When Y2InNpO8 [No. 65] is calculated with r²SCAN, the calculated band gap is 1.18 eV.

We ran HSE06 on C17H11N3 [No. 2] and found that its calculated band gap is 2.99 eV.